* ZnGa₃ON₃ (P1, No. 1), v(Zn) defect, 1a site at x = 0.16, y = 0.82, z = 0.25, in equilibrium with the competing phases the host would decompose into: r2SCAN with HSE06 band edges defect formation energy of the +2 charge state for EF at the valence band edge 3.51 eV, defect formation energy of the -1 charge state for EF at the valence band edge 5.49 eV, defect formation energy of the -2 charge state for EF at the valence band edge 7.32 eV
* C₁₂H₁₀Eu₂O₁₆ (P1̄, No. 2), (1 1̄ 0) slab, top layer H, then a half layer of O and H: r2SCAN+rVV10 surface energy σ 0.3 J/m2
* RuSe₂ (Pa3̄, No. 205), Br(Se) defect, under the most favorable growth conditions for the defect: r2SCAN with HSE06 band edges defect formation energy of the +1 charge state for EF at the valence band edge 0.30 eV, defect formation energy of the 0 charge state for EF at the valence band edge 1.55 eV
* UCoAs₂ (P4/nmm, No. 129), (1 0 1) slab, top layer As, then CoAs: r2SCAN surface relaxation Δz of the outer As atoms (relative to the slab center, outward positive) -0.01 Å
* SrLaAsSe (R3m), As vacancy: r2SCAN+rVV10 with HSE06 band edges (remark: further charges may be stable) unpaired electron number in the q = +3 state 0.00, unpaired electron number in the q = +2 state 1, unpaired electron number in the q = +1 state 0.00
* TlGeS2 (Pnma), interstitial H: r2SCAN+rVV10 with HSE06 band edges (+/-) CTL above the VBM 1.55 eV, (+/-) CTL below the CBM 0.56 eV
* cubic ZnTe, P(Te)-v(Te): r2SCAN (remark: the host may rearrange around P_Te–v_Te(-1); P_Te–v_Te can rearrange into a lower defect) (+/-) CTL above the VBM 0.99 eV
* YCuTeS (P2₁/c, No. 14), Mg(Y) defect, under the most favorable growth conditions for the defect: r2SCAN with HSE06 band edges defect formation energy at mid-gap 0.85 eV
* diamond cubic Si (Fd3̄m, No. 227), N(Si) defect: HSE06 (+/0) CTL above the VBM 0.47 eV, (+/0) CTL below the CBM 0.68 eV, (0/-) CTL above the VBM 0.93 eV, (0/-) CTL below the CBM 0.22 eV; vs observed: Si (Fd-3m): defect level below the conduction band = 0.19 eV (for N, donor), defect level below the conduction band = 45 meV, or 0.045 eV (for N, donor, 1s(A1) ground state)
* hexagonal La₂O₃, Al(La)-v(La): HSE06 (remark: the host may rearrange around Al_La–v_La(0); Al_La–v_La can rearrange into a lower defect) defect magnetic moment μ in the q = 0 state 1 μ_B
* CuZrF₆ (P1̄, No. 2), (1 0 0) slab, top layer a half layer of Cu, then F, from the bulk band edges: r2SCAN conduction band minimum below the vacuum level 6.8 eV
* Ti₃TaC₄ (Cmmm, No. 65), neutral v(Ti) defect, Wyckoff 4f, x = 0.25, y = 0.25, z = 0.5, titanium-rich growth conditions: r2SCAN unrelaxed formation energy E_f 8.04 eV, total magnetic moment change ΔM 0.0 μ_B
* hexagonal BN, N(B) defect, under the most favorable growth conditions for the defect: r2SCAN+rVV10 with HSE06 band edges (remark: further charges may be stable; The perfect crystal gains by a distortion that a defect or a carrier set off in another calculation, so it is probably unstable at 0 K, and these numbers are for the undistorted form) defect formation energy at mid-gap 5.94 eV
* Ca₃MoO₆ (R3̄, No. 148), (213̄4) slab, top layer Ca, then CaO₃, from the bulk band edges: HSE06 ionization potential 6.3 eV
* rhombohedral LiTaO₃, migration of the Li vacancy, charge state -1: r2SCAN (remark: not checked against measurements) 1NN hop barrier (d = 3.75 Å) 1.27 eV
* K₄SnO₄ (P1̄, No. 2), Sb(Sn) defect, under the most favorable growth conditions for the defect: r2SCAN with HSE06 band edges defect formation energy of the +1 charge state for EF at the valence band edge -2.66 eV
* HfSiO4 (I41/amd), La on Hf's site next to a vacancy of O: HSE06 (remark: some electrons of v_O(-3) may be the host's own) binding energy of the complex (positive if bound) for n-type limit, EF = Ec -1.04 eV
* BiTe2 (C2/m), (201) surface, ending in Te over Te and 2 Te, from the bulk band edges: r2SCAN+rVV10 ionization potential 5.4 eV
* Sr₂Bi₂O₅ (P2₁/m, No. 11), F(O) defect, Wyckoff 4f, x = 0.19, y = 0.51, z = 0.93, most favourable chemical potentials for this defect: r2SCAN with HSE06 band edges defect formation energy at mid-gap 0.39 eV
* A15 Nb3Ge (Pm-3n), dilute Ga solute: r2SCAN (remark: it replaces Ge; with a chemical potential of -1.53 eV for the replaced atom) impurity solution energy relative to its pure element -1.09 eV
* Ag₂W₂O₇ (P1̄, No. 2), C(O) defect, Wyck. 2i, x/a = 0.3, y/b = 0.9, z/c = 0.8: r2SCAN with HSE06 band edges (remark: further charges may be stable) unpaired electron number in the q = +2 state 0.00, unpaired electron number in the q = +1 state 1, unpaired electron number in the q = 0 state 0.00, unpaired electron number in the q = -2 state 0.00
* ordered Mg₀.₅Zn₀.₅S (P4̄m2, No. 115), Li(Zn) defect: r2SCAN with HSE06 band edges (remark: further charges may be stable) PL band width W(300 K) for electron capture by the 0 state 0.44 eV
* ScGa(BO₃)₂ (R3̄, No. 148), (011̄2) slab, top layer BO, then 2 O: r2SCAN surface relaxation Δz of the outer O atoms (relative to the slab center, outward positive) -0.18 Å, surface relaxation Δz of the outer B atoms (relative to the slab center, outward positive) -0.56 Å
* α-Ga4GeO8 (C2/m), neutral Ga vacancy, site 4i at 0.46 0 0.28, Ga-rich: r2SCAN unrelaxed formation energy E_f 10.30 eV, total magnetic moment change ΔM 1 μ_B